First-principles data

Crystal, Space group, Method, Remark, Lowest q = 0 optical phonon frequency ν_opt (minus sign if imaginary) [cm-1]
In2Al5P3Bi4, R3m, PET-OMat-S (machine-learned potential), -, 20.07
intermetallic CrNi2Sn, Pm-3m, MACE-MPA-0 (machine-learned potential), not the ground state, 45.87
AgGe2As3, Imm2, PET-OMat-S (machine-learned potential), -, 43.72
intermetallic TaIr, P4/nmm, PET-OMat-S (machine-learned potential), -, 82.54